## RuCl4(ads) → RuCl3(ads) + Cl(ads) on Al-terminated RuAl(100), C2H5-precovered at 4.7 nm⁻², lateral cell area: 1.07 nm²
rev-vdW-DF2 results
remark: this method missed its lab check on clean surfaces' barriers; the layer rearranges into a higher form than its reference, and a lower one may exist; the barrier may be too high, as the path starts above the reactants' lowest state
activation barrier from the adsorbed reactant: 0.55 eV

## hydrogen transfer to the surface (Si<sub>2</sub>H<sub>6</sub>* → SiH<sub>3</sub>SiH<sub>2</sub>* + H*) on Si-terminated C54-TiSi<sub>2</sub>(111) with an initial F adatom density of 15.4 nm⁻², in-plane cell area 1.36 nm²
harmonic transition-state theory on r²SCAN+rVV10//rev-vdW-DF2 results
remark: the same calculation in rev-vdW-DF2 missed its lab check on clean surfaces' barriers; the surface itself rearranges; the layer rearranges into a lower form than its reference; it may split as it lands; the layer has a lower arrangement that the search missed; counts from the reactant's rearranged layer; the top may be too high, as its layer is in a higher form than the reactant's; may include a further rebuilding of the surface
log10 of the forward rate constant in s⁻¹ (200 °C): -4.3
log10 of the forward rate constant in s⁻¹ (300 °C): -1.6
log10 of the forward rate constant in s⁻¹ (400 °C): 0.3